Simulation summary

| Crystal | System | Functional | Remark | Height-matched single-line IR intensity gained per simulation cell [km/mol] |
|---|---|---|---|---|
| OH-terminated amorphous SiO2 (4.1 OH nm⁻²) | gain peak (mostly the antisymmetric deformation of CH3 bonded to C) in the infrared difference spectrum (after less before, reacting groups only, field normal to the surface, 20 cm-1 line width) of the step O-H* + O-Si(nPr)Cl2* → (O)2Si(nPr)Cl* + HCl (earlier: Si(nPr)Cl3 binds at O-H and loses Cl as HCl), 1.5 nm² per periodic cell | r2SCAN+rVV10 | not checked against measurements; one small patch, and a learned potential made the glass; the product may have lower forms | 2.3 |
| OH-terminated amorphous Al2O3 (7.2 OH nm⁻²) | gain peak (mostly the O-H stretch of hydrogen-bonded OH bonded to two Al) in the infrared difference spectrum (after less before, reacting groups only, field normal to the surface, 20 cm-1 line width) of the step O-H* + HfCl4 → O-HfCl3* + HCl, 1.1 nm² per periodic cell | r2SCAN+rVV10 | not checked against measurements; one small patch, and a learned potential made the glass; other bonds also changed, which the equation doesn't show; the product may have lower forms | 68 |
| clean 2×1-reconstructed Si(001) surface | gain peak (mostly the O-H stretch of OH bonded to Si) in the infrared difference spectrum (after less before, reacting groups only, field normal to the surface, 20 cm-1 line width) of the step H2O(g) → OH* + H* (at the two atoms of one dimer (bare Si and bare Si)), 2.4 nm² per periodic cell | r2SCAN+rVV10 | not checked against measurements; the product may have lower forms | 15 |
| β-Si3N4(0001) with 6.0 NH2 and 6.0 NH per nm² | gain peak (mostly the antisymmetric N-H stretch of hydrogen-bonded NH2 bonded to Si) in the infrared difference spectrum (after less before, reacting groups only, field normal to the surface, 20 cm-1 line width) of the step N-H* + RuCp2 → N-Ru(C5H5)* + CpH, 1.5 nm² cell | r2SCAN+rVV10 | not checked against measurements; the product may have lower forms | 18 |
| bare W(110) | gain peak (mostly the antisymmetric C-H stretch of CH3 bonded to C; the lower in wavenumber of 2 such) in the infrared difference spectrum (after less before, reacting groups only, field normal to the surface, 20 cm-1 line width) of the step Ru(dmbd)(CO)3 → Ru(dmbd)(CO)2* + CO* (dmbd = 2,3-dimethylbutadiene), 1.1 nm² cell | r2SCAN+rVV10 | not checked against measurements; the product may have lower forms | 6.9 |